DFT results

Formula, System, Functional, Remark, Result
methylated amorphous SiO2 with 2.8 Si-CH3/nm² and 1.4 OH/nm² (model of SiOCH), "reaction O-H* + AlH3(NMe3) → O-AlH2(NMe3)* + H2 (AlH3(NMe3) = trihydrido(trimethylamine)aluminium), 1.45 nm² supercell, gas pressure 10 Pa", transition-state theory on optB88-vdW//r2SCAN+rVV10, not checked against measurements; one patch of a glass that a learned potential made; the slab may have a lower form, common logarithm of k_des in s⁻¹ for the volatile product at 250 °C 13.0
amorphous Al2O3 with 7.2 OH per 100 Å² of surface, "reaction C6H13S* + H* → HexSH at a full inhibitor layer of hexanethiol (bound by HexSH + OH* → C6H13S* + H2O; 4.5 per nm²), 1.11 nm² surface unit cell", transition-state theory on r2SCAN+rVV10, this method missed its lab check on layers' densities and losses; one patch of a glass that a learned potential made; the slab has a lower form, common logarithm of k_des in s⁻¹ for the volatile product at 250 °C 6.5
"NH2/NH-terminated amorphous Si3N4 (4.3 NH2/nm², 4.3 NH/nm²)", "reaction [C6H4N3]* + MoO2Cl2 → Cl* + [C6H4N3]MoO2Cl at a full inhibitor layer of benzotriazole (bound by benzotriazole + NH2* → C6H4N3* + NH3; 3.4 per nm²), less one molecule per cell,, 1.16 nm² supercell, gas pressure 10 Pa", transition-state theory on optB88-vdW//r2SCAN+rVV10, not checked against measurements; its edge-sharing tetrahedra may be unusually reactive; one patch of a glass that a learned potential made; the slab has a lower form; with estimated vibrations, common logarithm of k_des in s⁻¹ for the volatile product at 400 °C 12.0